Calculations on Al5N6 [Imm2] with derived from G0W0@HSE06 yield a ΔE_g (G₀W₀ − HSE06) of 1.25 eV.

Calculations on SiAs [Fd-3m] (start: HSE06) with derived from G0W0@HSE06 yield a ΔE_g (G₀W₀ − HSE06) of 0.78 eV.

Calculations on Na15Sn4ReO18F2 [P2] (start: HSE06) with derived from G0W0@HSE06 yield a ΔE_g (G₀W₀ − HSE06) of 1.72 eV.

With derived from G0W0@HSE06, we obtain for ZnTe [R-3] (start: HSE06) a ΔE_g (G₀W₀ − HSE06) of 0.62 eV.

Calculations on CdSe [I432] (start: HSE06) with derived from G0W0@HSE06 yield a ΔE_g (G₀W₀ − HSE06) of 0.68 eV.

Calculations on Cs4WS5 [P2_1/m] (start: HSE06) with derived from G0W0@HSE06 yield a ΔE_g (G₀W₀ − HSE06) of 1.11 eV.

With derived from G0W0@HSE06, we obtain for PbMgCd4O2(OH)6F4 [Pm] (start: HSE06) a ΔE_g (G₀W₀ − HSE06) of 1.35 eV.

With derived from G0W0@HSE06, we obtain for Cd2SnSiP4 [I-4] a ΔE_g (G₀W₀ − HSE06) of 0.16 eV.

Calculations on As4TeO13 [Imma] (start: HSE06) with derived from G0W0@HSE06 yield a ΔE_g (G₀W₀ − HSE06) of 1.58 eV.

With derived from G0W0@HSE06, we obtain for Ag2HgZnF4 [I-42m] a ΔE_g (G₀W₀ − HSE06) of 1.24 eV.

With derived from G0W0@HSE06, we obtain for Al(N3)3 [R-3m] (start: HSE06) a ΔE_g (G₀W₀ − HSE06) of 3.01 eV.

Calculations on CuAu-ordered InAlAs2 with derived from G0W0@HSE06 yield a ΔE_g (G₀W₀ − HSE06) of 0.33 eV.